r2SCAN predicts that an O atom (bonded to 1 In and 2 Ga; 3.89 Å from the defect) at interstitial H (charge -1; as a hydroxyl; nearest metals Ga at 2.5 Å, In at 2.7 Å, Ga at 3.1 Å, In at 3.2 Å and Ga at 3.2 Å) in amorphous indium-gallium oxide (1:2 In:Ga) (remark: such values missed their lab check; a learned potential made the glass; the structure isn't a minimum in HSE06; metals trap two of the electrons, and in HSE06 such forms are almost never as stable as charge +1; includes a lasting rearrangement of the glass) has a ¹⁷O QCC (C_Q) of 3.01 MHz and an EFG tensor asymmetry of 0.68.
RPBE on rescaled r2SCAN geometries predicts that a free-standing (112) slab, 0.91 nm thick, of Al$_3$Ti [I4/mmm] (D022 structure, 4 atomic layers) (remark: functionals differ widely on its moments) has a largest local magnetic moment on any atom of 0.00 μB.
HSE06 on r2SCAN geometries predicts that an O atom (bonded to 2 Ga and 2 Zn; 2.70 Å from the defect) at an O vacancy holding two H (charge 0; as two H on metals; the missing O was bonded to 2 Ga and 1 Zn; nearest metals Ga at 1.7 Å, Ga at 1.9 Å, Zn at 2.0 Å, Zn at 3.0 Å and Ga at 3.1 Å) in amorphous Ga-Zn oxide (Ga:Zn = 2:1) (remark: such values missed their lab check; a learned potential made the glass) has a ¹⁷O QCC (C_Q) of -4.32 MHz.
LDA predicts that a 2D In$_2$S$_3$ monolayer of the α-In$_2$Se$_3$ structure type (in a form with sixfold metals and the middle anion off-centre, on the polar form's lattice) (remark: not checked against measurements) has a total energy minus that of the polar structure of -49.12 meV per 5-atom cell.
RPBE predicts that diffusion of the pair of substitutional P and a vacancy on Ni sites along the (011) twin boundary in MnP-type NiSi (remark: not checked against measurements; a path might leave an antisite behind; the defect's lowest form includes an antisite, and might come apart) has a minimum migration barrier over directions, relative to the bulk value of -0.17 eV and a migration barrier in the easiest direction minus the bulk's, plus the segregation energy of -0.71 eV.
r2SCAN + T-matrix and Boltzmann transport gives a W-on-Si substitution ($\mathrm{W_{Si}}$) in zinc blende GeSi (ordered model, charge -1, 1 unpaired electron, no free-carrier scattering, 1e20 defects/cm³) (remark: this method missed its lab check on dopants that give free carriers; leaves out scattering by the defect's spin or reorientation; the real, disordered material conducts heat much less well; the force constants are rough; sensitive to a small gap between the defect's levels) an average mass-only phonon-defect scattering rate at 0.5 THz of 0.048 ns⁻¹, an average mass-only phonon-defect scattering rate at 1 THz of 1.0 ns⁻¹, an average mass-only phonon-defect scattering rate at 1.5 THz of 11 ns⁻¹, an average mass-only phonon-defect scattering rate at 2 THz of 140 ns⁻¹, an average mass-only phonon-defect scattering rate at 3 THz of 56 ns⁻¹ and an average mass-only phonon-defect scattering rate at 4 THz of 37 ns⁻¹.
RPBE on r2SCAN geometries predicts that Fe migration by the vacancy mechanism in RhAl [Pm-3m] (on Al's site, paired with a vacancy of Al) (remark: not checked against measurements) has an E$_b$(solute–vacancy), with E$_b$ > 0 for attraction of -0.06 eV.
RPBE gives diffusion of F within the plane of the Σ3 (112)/[1-10] symmetric tilt GB of FCC Ir (remark: the same calculation in r2SCAN missed its lab check) a diffusion activation energy along [1-10], including any defect formation of 1.97 eV, a diffusion activation energy along [11-1], including any defect formation of 3.00 eV, a change in diffusion activation energy from bulk to boundary (direction of lowest activation energy) of -0.84 eV and an E$_a$,gb(min) − E$_a$,bulk + ΔE$_{seg}$ of -2.15 eV.
r2SCAN+rVV10 predicts that O-adsorbed Ag(111) (θ = 3.5 O/nm², initially adsorbate-free surface) (0.86 nm² cell) has a mean Bader charge on adsorbed O coordinated to 3 Ag at the fcc site of -0.91 e and a mean length of the bonds from added O in a face-centred cubic (fcc) hollow to its 3 Ag neighbours of 2.103 Å.
r2SCAN+rVV10 gives the reaction As-Se + H2 → As-H + H-Se of one molecule with one As-Se bond in amorphous As2Se3 (at one 2.42 Å bond picked as typical, with the attacked As bonded to 3 Se, and the leaving Se to 2 As at an angle of 91° to the bond, at the transition state) (remark: a learned potential made the glass; the attacked bond doesn't fully break) a partial-Hessian imaginary frequency (remaining host atoms fixed) of 1131 cm⁻¹, a distance of the departing selenium atom from the attacked arsenic atom of 2.57 Å, an internuclear distance r between the target arsenic and the molecule's hydrogen atom that attacks it of 1.78 Å, a d(H_attacking–H_transferred) of 1.24 Å and a Se(leaving)–H(transferred) distance of 1.65 Å.
rev-vdW-DF2 predicts that Ni(CH$_2$CHCH$_2$)$_2$ adsorbed on the Si-terminated (111) face of NiSi$_2$ after preadsorption of 5.2 CH$_2$CHCH$_2$ species per nm² (1.15 nm² cell) (remark: the surface itself rearranges; it may split as it lands; the layer has a lower arrangement that the search missed; the search may have missed a lower arrangement of the layer) has a maximum Ni–C bond distance in the adsorbate of 2.02 Å and a longest C-C bond length in the adsorbate of 1.42 Å.
RPBE + harmonic transition-state theory on rescaled r2SCAN geometries and vibrations predicts that H diffusing interstitially in MoSi$_2$ [I4/mmm] (no tunneling, in the fastest direction, within the (001) plane) (remark: not checked against measurements) has a base-10 logarithm of the diffusivity D (m²/s) at 100 °C of -11.3, a base-10 logarithm of the diffusivity D (m²/s) at 400 °C of -8.9, a base-10 logarithm of the diffusivity D (m²/s) at 800 °C of -7.8, an apparent activation energy of the diffusion coefficient at 400 °C of 0.39 eV and a log₁₀ of the diffusivity prefactor in m²/s at 400 °C of -6.0.
r2SCAN+rVV10 predicts that an In atom (in Cl2In; bonded to 2 Cl, and to Ta of the surface) of reacted InCl3 (split into Cl2In (on Ta) and Cl (on Ta)) on clean, distorted cubic TaN(100) surface (coverage 0.65 per nm²) (remark: the thin slab distorts; the surface is metastable, as it has a lower form; other products may be lower) has a d(In–Cl) of 2.80 Å, a bond length between adsorbate In and surface Ta of 3.13 Å and a vertical offset Δz from the highest non-H atom of the pre-adsorption surface of 2.3 Å.
r2SCAN predicts that a Pd-on-Al substitution ($\mathrm{Pd_{Al}}$) in NbAl$_3$ [I4/mmm] (the lowest of the inequivalent sites, rich limits set by the pure elements or spontaneous vacancies, ignoring other compounds) (remark: not checked against measurements) has a defect formation energy of dissolved Pd, Nb-rich chemical potentials, bulk Pd reference of -0.65 eV and a defect formation energy of dissolved Pd, Al-rich chemical potentials, bulk Pd reference of -0.01 eV.
ωB97X-D3(BJ) gives the gas-phase reaction Hf(CH3O)(MeCp)2(CH3) + cyclo[OSiH2OSiH2OSiH2] → Hf(OSiH2OSiH2OSiH2(cyclo[C(CH3)CHCHCHCH]))(CH3O)(MeCp)(CH3) (second reactant: a molecular model of a siloxane ring of three Si; surface modeled: silica) a bond length r(Hf–C) (reactant 1, reacting bond) of 2.50 Å, a Mayer bond order of the reacting Hf-C bond in the first reactant of 1.63, a Hirshfeld charge of Hf in the first reactant of 0.56 e, an internuclear distance of the reacting Si–O bond in the second reactant of 1.64 Å, a Mayer bond order of the second reactant's reacting silicon–oxygen bond of 1.11 and a Si Hirshfeld charge (reaction site, second reactant) of 0.51 e.
harmonic transition-state theory on r2SCAN+rVV10//rev-vdW-DF2 predicts that the reaction Rh(C2H4)2(acac)* → Rh(C2H4)(acac)* + C2H4* on Rh(111) precovered with 15.9 Zn per nm² (1.57 nm² cell, acac: acetylacetonate) (remark: the same calculation in rev-vdW-DF2 missed its lab check on clean surfaces' barriers; the slab's lower magnetic state isn't used; may be too fast, as any rise to the separated fragments isn't counted) has a log10 of the forward rate constant in s⁻¹ at 200 °C of 8.4, a log10 of the forward rate constant in s⁻¹ at 300 °C of 9.4, a log10 of the forward rate constant in s⁻¹ at 400 °C of 10.2 and a log₁₀ of the surface reaction probability per collision from the gas phase at 300 °C of -0.4.
r2SCAN gives Sb on Y's site in cubic Y2O3 [Ia-3] (on the Y site with 6 O neighbours at a mean 2.28 Å, net spin 0 μB at charge -2 and 1 μB at charge -3) (remark: it has rearranged away from the named sites; one charge is never the lowest (negative U); one charge would lose its carrier to a band; from an extrapolated curve; such values missed their lab check) a Franck–Condon relaxation energy in charge state -3 after a vertical transition from charge state -2 of 1.78 eV.
RPBE on r2SCAN+rVV10 geometries predicts that a shorted capacitor of polar (Pca21) HfO2 (111) between Ru(0001) electrodes (6 cation planes thick, hcp Ru strained to fit the film, abrupt single-domain model, polarization counted from cubic fluorite, with 1/2 N added for each outermost cation at its top interface) (remark: not checked against measurements) has a ferroelectric modulation of the two-interface mean electron barrier (P↑ minus P↓) of -0.05 eV and an energy difference between polarization states (up minus down) of -0.36 J m-2.
r2SCAN+rVV10 with PBEsol's Born charges and ε∞ predicts that GdScO$_3$ in its perovskite form ((110) film at 0% biaxial strain, space group P-1, pseudocubic axes a ≤ b, single domain at 0 K and fixed strain) (remark: not checked against measurements) has an avg. static dielectric constant κ of 25.3, a static ε$_r$ perpendicular to the film surface of 26.9, a static dielectric constant along a of 23.5, an ε$_b$(0) of 29.0 and an ε$_c$(0) of 23.5.
harmonic transition-state theory on r2SCAN+rVV10//rev-vdW-DF2 gives the reaction Co(EtCp)2* + H* → Co(EtCp)* + EtCpH* on Co(0001) (EtCpH: 1-ethylcyclopentadiene) (remark: the same calculation in rev-vdW-DF2 missed its lab check on barriers; its magnetic state may differ from rev-vdW-DF2's; the path may rise further; an H atom lies under the surface at this top, so a lower path may exist; only an estimate, as no saddle converged) a log10 of the forward rate constant in s⁻¹ at 200 °C, per site at unit coverages of -2.5, a log10 of the forward rate constant in s⁻¹ at 300 °C, per site at unit coverages of 0.1, a log10 of the forward rate constant in s⁻¹ at 400 °C, per site at unit coverages of 1.9 and a lg(k$_{rev}$/s⁻¹) at 300 °C, site-normalised, unit coverages of -7.0.
transition-state theory with Eckart tunneling on r2SCAN-D4//ωB97X-D3(BJ) gives the gas-phase ligand exchange Ru(CH3)Cp(CO)2 + GeH4 → RuHCp(CO)2 + GeH3CH3 (remark: not checked against measurements; part of the path wasn't followed, so the barrier may be higher; a far lower saddle may exist) a log10(k$_∞$/cm³ molecule⁻¹ s⁻¹) at 100 °C of -38.1, a log10(k$_∞$/cm³ molecule⁻¹ s⁻¹) at 200 °C of -33.0, a log10(k$_∞$/cm³ molecule⁻¹ s⁻¹) at 300 °C of -29.6 and a log10(k$_∞$/cm³ molecule⁻¹ s⁻¹) at 400 °C of -27.3.
DD-PBE0 on HSE06 geometries predicts that the F–Mg complex ($\mathrm{F_{N}}$–$\mathrm{Mg_{Ga}}$) in GaN (charge 0, spin 1/2, about C1 symmetry, nucleus: Mg with 1 F at 1.99 Å and 3 N at 2.01 to 2.02 Å, part of the defect, 3.32 Å from the atom with the most spin) (remark: this charge is never the stable one) has a ²⁵Mg nuclear quadrupole coupling constant of 15.5 MHz and a ∫(ρ↑ − ρ↓) dV over the atom's Voronoi cell of 0.030 electrons.
r2SCAN ΔSCF on r2SCAN+rVV10 geometries gives a Cl atom (bonded to Si, and to Ti of the surface) of intact adsorbed SiMe3Cl on clean (101)-oriented anatase-type TiO$_2$ surface (coverage 0.86 per nm²) (remark: its lab check passed, but had no case like this; at best metastable, as a reacted form is lower) a Cl 2p3/2 binding energy (referenced to the vacuum level of the adsorbate-free surface, calibrated to one measured line) of 205.17 eV.
r2SCAN-D4/SMD//B3LYP-D4 predicts that Si–Si bond cleavage in the silicon cluster model SiH$_2$F-SiH$_3$ by HF and H$_3$O⁺ in aqueous solution (3 further explicit waters, etchant at 1 mol/L, its parts already together, associative path) (remark: this method missed its lab check) has a Gibbs free energy of the reactant complex relative to the separated reactants at 25 °C of 34.1 kJ mol⁻¹, a ΔG(separated reactants → intermediate adduct) at 25 °C of 44.6 kJ mol⁻¹, a G(TS2) − G(separated reactants) for Si–Si cleavage with H transfer at 25 °C of 115.4 kJ mol⁻¹ and a ΔG$_{PC}$ relative to isolated reactants (T = 25 °C) of -80.3 kJ mol⁻¹.
HSE06 on r2SCAN geometries gives an O atom (bonded to 2 Ga and 1 Zn; 2.98 Å from the defect) at an O vacancy holding one H (charge +1; as H on metal; the missing O was bonded to 1 Ga and 2 Zn; nearest metals Zn at 1.6 Å, Zn at 1.9 Å, Ga at 2.8 Å, Ga at 3.2 Å and Ga at 3.4 Å) in amorphous Ga-Zn oxide (Ga:Zn = 1:1) (remark: such values missed their lab check; a learned potential made the glass; includes a lasting rearrangement of the glass) a ¹⁷O QCC (C_Q) of -4.25 MHz.
DLPNO-CCSD(T)/CBS//B3LYP-D4 plus ωB97M-V/SMD solvation with no outer waters gives the reduction of aqueous [SnCl$_2$(OH)$_2$(H$_2$O)$_2$] by 2 electrons and 2 H⁺ to give [SnCl$_2$(H$_2$O)] and 3 H$_2$O (remark: the same calculation in ωB97M-V/SMD missed its lab check; the method's mean absolute error on like measurements is 0.29 V) a standard potential E° vs. SHE of 0.44 V.
r2SCAN+rVV10 gives an O vacancy near the interface of monoclinic HfO$_2$(001) on amorphous SiO$_2$ (0.8 Å into the monoclinic HfO2 from interface 2, total charge 0, reaction: among the atoms of the O vacancy + H2, a step that forms Hf-H) (remark: one path at one site in one model; a more direct path may be much lower; a doubtful saddle; no saddle lies above both ends; not checked against measurements) an E$_a$,rev of 1.66 eV.
r2SCAN+rVV10//rev-vdW-DF2 predicts that the reaction Al(CH3CH(CH2)CH3)3* → Al(CH3CH(CH2)CH3)2* + CH3CH(CH2)CH3* on Al/Sc-terminated Al3Sc(111) precovered with 2.5 (Cp) per nm² (2.03 nm² cell) (remark: the same calculation in rev-vdW-DF2 missed its lab check on clean surfaces' barriers; the surface itself rearranges; it binds differently on the clean surface) has a coverage-induced shift of the transition-state energy from its clean-surface value, both relative to the gas phase of 1.11 eV.
r2SCAN on HSE06 geometries gives a Pt-on-Si substitution ($\mathrm{Pt_{Si}}$) in 4H-SiC [P6$_3$mc] (4H polytype, charge -2, spin 1, on the hexagonal site of Si, about C3v symmetry, nucleus: C with 4 Si at 1.87 to 1.90 Å, 4.78 Å from the atom with the most spin, mean of 6 alike) (remark: the ground state is unsure) a ∫(ρ↑ − ρ↓) dV over the atom's Voronoi cell of 0.028 electrons.
PBE0-D3(BJ) on r2SCAN+rVV10 geometries gives the reaction Si-C + H2 → Si-H + H-C of one molecule with one Si-C bond in hydrogenated amorphous silicon carbonitride (SiCN:H) with 21% H (modelled as Si46N32C26H28) (mean over 3 typical bonds) (remark: barely checked against measurements; the glass is a bond-switching model; this glass's gap and easiest reactions may be those of defects; probably about 0.2 eV too low, to judge by coupled cluster on molecules) an E$_{TS}$ (vs. free gas + empty glass) of 2.63 eV and an activation barrier ΔE‡ referenced to the molecule's most stable precursor state at the bond of 2.64 eV.
PBE0-D3(BJ) on r2SCAN+rVV10 geometries gives the reaction Al-O + H2O → Al-OH + H-O of one molecule with one Al-O bond in LaAlO$_3$ (amorphous) (at one 1.71 Å bond picked for a low transition state, with the attacked Al bonded to 4 O, and the leaving O to 1 Al and 2 La at angles of 128° and 130° to the bond) (remark: barely checked against measurements; a learned potential made the glass; other bonds change too; probably about 0.2 eV too low, to judge by coupled cluster on molecules; the search is unsure in glasses with a metal; includes the molecule's move from another atom, where it may react more easily; the attacked bond doesn't fully break) an activation barrier ΔE‡ referenced to the molecule's most stable precursor state at the bond of 0.28 eV.
optB86b-vdW on r2SCAN geometries gives Bi diffusion by exchange with a vacancy in MoC [P-6m2] (on C's site, paired with a vacancy of C, rich limits set by the pure elements or spontaneous vacancies, ignoring other compounds) (remark: the same calculation in r2SCAN missed its lab check; diffusion in real samples may be far faster) a diffusion activation energy at the equilibrium vacancy concentration under Mo-rich conditions of 4.84 eV and a diffusion activation energy at the equilibrium vacancy concentration under C-rich conditions of 5.29 eV.